Calculated properties

[DD-PBE0 on HSE06 geometries] monoclinic HfO₂, Y-for-Hf substitution complexed with a W-for-Hf substitution, charge 0, spin 1/2, about C1 symmetry, nucleus: O with 1 W at 1.96 Å, 1 Hf at 2.04 Å and 1 Y at 2.19 Å, 1.96 Å from the atom with the most spin: isotropic ¹⁷O hyperfine coupling a = 1.73 MHz, axial ¹⁷O hyperfine coupling b (A∥ = a + 2b) = -4.25 MHz, quadrupole coupling eQVzz/h of ¹⁷O = -3.04 MHz, net spin on the atom (in its Voronoi cell) = 0.028 electrons